First-principles data

An In atom (bonded to 5 O at 2.03 to 2.30 Å) in melt-quenched amorphous InGaZnO$_{4}$ (quench rate 3 K/ps) (undefected host, quenched structure no. 8) was studied in LAK on r2SCAN geometries (remark: such values missed their lab check, which had only other elements; a learned potential made the glass), where its C_Q(¹¹⁵In) equals -266 MHz.